Crystal; Symmetry; System; Theory; Result; measured
Y₂Ni₈SiGe; No. 71; -; r2SCAN; formation energy per atom -0.6 eV/atom; -
Ir₄Ni₂Pd₃; No. 71; -; r2SCAN; computed bandgap energy 0.0 eV; -
beta-SnS; -; biaxially strained by +2% in the (010) plane, cell otherwise fixed; mBJ; effective mass of electrons 0.27 m0; unstrained SnS (Pnma): electron mass 0.45 m_e (density-of-states, approximate)
Ta₂W₃Ti₂; No. 166; cell parameters taken from Ta₂W₃Mo₂; r2SCAN; computed bandgap energy 0.0 eV; -
BaPd₂Si₂; No. 129; -; HSEsol; cell volume per atom 20 Å³ per atom; -
V₅W₂; No. 166; cell parameters taken from Ta₅W₂; r2SCAN; "average nearest-neighbor distance 2.731 Å; V-site bond distance averaged over the first neighbor shell 2.959 Å"; -
Y₄N₂STe₂; No. 12; -; PBEsol; computed bandgap energy 0.6 eV; -
Ta2Co9Ni; P4/mmm; -; PBEsol; net magnetic moment μ 0.8 μB per atom; -